The band of the Si-Cl stretch of Cl bonded to Si (mixed with the motion of the slab's own bonds; one mode per cell) at the reacting site before the step Cl* + H* → HCl(g) (at the two atoms of one dimer (Si-Cl and Si-H)) on otherwise bare Si(001)-2×1 (A_cell = 2.4 nm²) was studied in r2SCAN+rVV10 (remark: not checked against measurements; this method's intensities are noisy on Si and Ge, and weak ones by twofold or more), where its I_IR per cell (E ⊥ surface) equals 24 km/mol.
The band of the bend of OH bonded to Si (mixed with the Si-O stretch of OH bonded to Si; the lower in wavenumber of 2 such; one mode per cell) at the reacting site before the step O-H* + O-SiCl3* → (O)2SiCl2* + HCl (earlier: SiCl4 binds at O-H and loses Cl as HCl) on a-SiO2 (4.1 OH/nm²) (A_cell = 1.5 nm²) was studied in DFT-PBEsol (remark: not checked against measurements; one small patch, and a learned potential made the glass; rough, from few k-points), where its per-cell infrared absorption intensity summed over x and y in the surface plane equals 48 km/mol.